Calculated properties

compound; case; functional; remark; result
oxygen vacancy (V_O) in amorphous indium gallium zinc oxide with In:Ga:Zn = 5:1:6; over 27 sampled electron-trap-capable sites, EC − EF = 0 eV; HSE06; "a learned potential made the glass; not checked against measurements"; "proportion of sites with equilibrium charge state +2 78 %; proportion of sites with equilibrium charge state 0 22 %"
two H trapped at one O vacancy in amorphous In–Ga–Zn–O with an In:Ga:Zn cation ratio of 1:4:1; over 8 sampled electron-trap-capable sites, EC − EF = 0 eV; HSE06; "a learned potential made the glass; not checked against measurements"; "proportion of sites with equilibrium charge state +2 62 %; proportion of sites with equilibrium charge state 0 38 %"
an O vacancy holding two H in amorphous In-Ga-Zn oxide (In:Ga:Zn = 4:2:3); 6 sampled sites that can trap electrons, Fermi level at the conduction band minimum; DD-PBE0; "a learned potential made the glass; not checked against measurements"; proportion of sites with equilibrium charge state +2 100 %
two H trapped at one O vacancy in amorphous In–Zn–O with an In:Zn cation ratio of 1:2; over 7 sampled electron-trap-capable sites, EC − EF = 0 eV; DD-PBE0; "a learned potential made the glass; not checked against measurements"; proportion of sites with equilibrium charge state +2 100 %
two H trapped at one O vacancy in amorphous In–Ga–Zn–O with an In:Ga:Zn cation ratio of 2:1:3; over 7 sampled electron-trap-capable sites, EC − EF = 0 eV; DD-PBE0; "a learned potential made the glass; not checked against measurements"; proportion of sites with equilibrium charge state +2 100 %
missing oxygen atom in a low-density amorphous InGaZnO4 network of 5.53 g/cm³; over 32 sampled electron-trap-capable sites, EC − EF = 0 eV; r²SCAN; "a learned potential made the glass; not checked against measurements"; "proportion of sites with equilibrium charge state +2 66 %; proportion of sites with equilibrium charge state 0 34 %"
oxygen vacancy (V_O) in amorphous indium gallium zinc oxide with In:Ga:Zn = 5:1:3; over 22 sampled electron-trap-capable sites, EC − EF = 0 eV; HSE06; "a learned potential made the glass; not checked against measurements"; "proportion of sites with equilibrium charge state +2 95 %; proportion of sites with equilibrium charge state 0 5 %"
two H trapped at one O vacancy in amorphous In–Zn–O with an In:Zn cation ratio of 5:1; over 7 sampled electron-trap-capable sites, EC − EF = 0 eV; r²SCAN; "a learned potential made the glass; not checked against measurements"; proportion of sites with equilibrium charge state +2 100 %